First-principles data

Task: estimate the r²SCAN result for Sc6RuTe2 (space group P-62m).
Answer: density ρ 5.23 g/cm³, energy relative to the most stable decomposition products -12 meV/atom, cohesive energy 4.68 eV per atom and N(E_F) 0.96 per eV per atom

Q: What does rev-vdW-DF2 give for rhombohedral PbTeI6 (space group No. 146)?
A: The density ρ is 5.40 g/cm³.

Q: What does r²SCAN+rVV10 give for Rb2Li2TiTe4 (space group P42/mcm)?
A: The density ρ is 4.06 g/cm³, the energy relative to the most stable decomposition products is -20 meV/atom and the cohesive energy is 3.35 eV per atom.

Task: estimate the r²SCAN result for tetragonal CaRuAsF (space group No. 129).
Answer: density ρ 5.88 g/cm³, energy relative to the most stable decomposition products -21 meV/atom, cohesive energy 5.10 eV per atom and N(E_F) 0.22 per eV per atom